titanium mononitride (space group Fm-3m), free-standing (100) slab, 1.06 nm thick,, [011] transport, 5 ML slab, 300 K
functional: r2SCAN meta-GGA
remark: not checked against measurements
ballistic conductance per unit width for a Fermi level shift of -0.2 eV: 16.3 G₀/nm
ballistic conductance per unit width for a Fermi level shift of -0.1 eV: 17.0 G₀/nm
ballistic conductance per unit width for a Fermi level shift of +0.1 eV: 17.6 G₀/nm
ballistic conductance per unit width for a Fermi level shift of +0.2 eV: 17.6 G₀/nm

rhodium aluminide (space group Pm-3m), free-standing (110) slab, 0.63 nm thick,, 3 layers of atoms, upper face decorated with ordered chlorine adatoms (8 nm⁻²), J ∥ [001], T = 300 K
functional: r2SCAN meta-GGA
remark: not checked against measurements; the adsorbed atoms are so close that they probably repel and overlap
ballistic conductance per unit width for a Fermi level shift of -0.2 eV: 5.43 G₀/nm
ballistic conductance per unit width for a Fermi level shift of -0.1 eV: 5.52 G₀/nm
ballistic conductance per unit width for a Fermi level shift of +0.1 eV: 5.87 G₀/nm
ballistic conductance per unit width for a Fermi level shift of +0.2 eV: 5.89 G₀/nm

tantalum arsenide (space group I4<sub>1</sub>md), free-standing (001) slab, 0.59 nm thick,, 4 atomic layers thick, inequivalent surfaces, Ta termination on top, in-plane current along the less conductive <100> direction at 300 K
functional: r2SCAN meta-GGA
remark: not checked against measurements; magnetic here, unlike the bulk, perhaps spuriously
ballistic conductance per unit width for a Fermi level shift of -0.2 eV: 4.21 G₀/nm
ballistic conductance per unit width for a Fermi level shift of -0.1 eV: 3.60 G₀/nm
ballistic conductance per unit width for a Fermi level shift of +0.1 eV: 3.07 G₀/nm
ballistic conductance per unit width for a Fermi level shift of +0.2 eV: 3.10 G₀/nm

nickel monoaluminide (space group Pm-3m), free-standing (100) slab, 1.29 nm thick,, conduction along [011] at 300 K, ordered array of 6.1 chlorine adatoms per nm² on the upper face of 9 atomic layers ending in aluminum on both sides
functional: PBEsol on rescaled r2SCAN geometries
remark: not checked against measurements
ballistic electrical conductance per unit transverse length: 15.1 G₀/nm
Sharvin conductance per unit area: 0.907 ×10¹⁵ S/m²
Sharvin conductance per unit area relative to the bulk value: 0.880
σ/σ<sub>bulk</sub> (same constant τ): 0.760
ballistic conductance relative to the clean film along the same crystal direction: 0.935

scandium trialuminide (space group Pm-3m), free-standing (100) slab, 3.06 nm thick,, 15 atomic layers thick, Al-terminated top and bottom, current in the [010] direction at 300 K
functional: PBEsol on rescaled r2SCAN geometries
remark: not checked against measurements
ballistic electrical conductance per unit transverse length: 20.5 G₀/nm
Sharvin conductance per unit area: 0.520 ×10¹⁵ S/m²
Sharvin conductance per unit area relative to the bulk value: 0.890
σ/σ<sub>bulk</sub> (same constant τ): 0.855

molybdenum (space group Im-3m), free-standing (110) slab, 0.45 nm thick,, [1-1-1] transport, 2 ML slab, 300 K
functional: PBEsol on rescaled r2SCAN geometries
remark: not checked against measurements
ballistic electrical conductance per unit transverse length: 10.6 G₀/nm
Sharvin conductance per unit area: 1.85 ×10¹⁵ S/m²
Sharvin conductance per unit area relative to the bulk value: 1.44
σ/σ<sub>bulk</sub> (same constant τ): 1.14

osmium (space group P6<sub>3</sub>/mmc), free-standing (11-20) slab, 0.41 nm thick,, [0001] transport, 3 ML slab, 300 K
functional: PBEsol + non-self-consistent spin-orbit coupling on rescaled r2SCAN geometries
remark: not checked against measurements; functionals differ widely on its moments
ballistic conductance per unit width for a Fermi level shift of -0.2 eV: 5.64 G₀/nm
ballistic conductance per unit width for a Fermi level shift of -0.1 eV: 6.48 G₀/nm
ballistic conductance per unit width for a Fermi level shift of +0.1 eV: 7.11 G₀/nm
ballistic conductance per unit width for a Fermi level shift of +0.2 eV: 7.48 G₀/nm

ruthenium metal (space group P6<sub>3</sub>/mmc), free-standing (0001) slab, 0.64 nm thick,, [1-100] transport, 3 ML slab, 300 K
functional: PBEsol + non-self-consistent spin-orbit coupling on rescaled r2SCAN geometries
remark: not checked against measurements
ballistic conductance per unit width for a Fermi level shift of -0.2 eV: 11.7 G₀/nm
ballistic conductance per unit width for a Fermi level shift of -0.1 eV: 12.4 G₀/nm
ballistic conductance per unit width for a Fermi level shift of +0.1 eV: 13.5 G₀/nm
ballistic conductance per unit width for a Fermi level shift of +0.2 eV: 13.8 G₀/nm

NbAs (space group I41md), free-standing 0.59 nm thick (001) film, 4 atomic layers, unlike faces with the top one Nb-terminated, with 8.3 O atoms/nm² adsorbed in an ordered layer on the top face, 300 K, current along the less conductive in-plane <100> axis
functional: r2SCAN meta-GGA
remark: not checked against measurements
ballistic electrical conductance per unit transverse length: 2.75 G₀/nm
Sharvin conductance per unit area: 0.362 ×10¹⁵ S/m²
Sharvin conductance per unit area relative to the bulk value: 7.17
σ/σ<sub>bulk</sub> (same constant τ): 6.05

CoAl (space group Pm-3m), free-standing 1.2 nm thick (110) film, 6 atomic layers, with 8.9 H atoms/nm² adsorbed in an ordered layer on the top face, 300 K, current along [001]
functional: RPBE on rescaled PBEsol geometries
remark: not checked against measurements
ballistic conductance per unit width for a Fermi level shift of -0.2 eV: 10.7 G₀/nm
ballistic conductance per unit width for a Fermi level shift of -0.1 eV: 10.6 G₀/nm
ballistic conductance per unit width for a Fermi level shift of +0.1 eV: 8.06 G₀/nm
ballistic conductance per unit width for a Fermi level shift of +0.2 eV: 8.32 G₀/nm

Ru2 Si1 (space group Pnma), free-standing (100) slab, 0.44 nm thick,, slab of 10 atomic planes cleaved to leave Ru 0.18 Å above the underlying Si plane on each face, conduction along [001] at 300 K
functional: RPBE on rescaled r2SCAN geometries
remark: not checked against measurements; functionals differ widely on its moments
ballistic electrical conductance per unit transverse length: 2.55 G₀/nm
Sharvin conductance per unit area: 0.445 ×10¹⁵ S/m²
Sharvin conductance per unit area relative to the bulk value: 0.836
σ/σ<sub>bulk</sub> (same constant τ): 0.464
majority-spin fraction of the ballistic conductance: 38 %

Al (space group Fm-3m), free-standing 1.83 nm thick (110) film, 13 atomic layers, 300 K, current along [001]
functional: r2SCAN meta-GGA
remark: not checked against measurements
ballistic electrical conductance per unit transverse length: 28.5 G₀/nm
Sharvin conductance per unit area: 1.20 ×10¹⁵ S/m²
Sharvin conductance per unit area relative to the bulk value: 0.816
σ/σ<sub>bulk</sub> (same constant τ): 0.728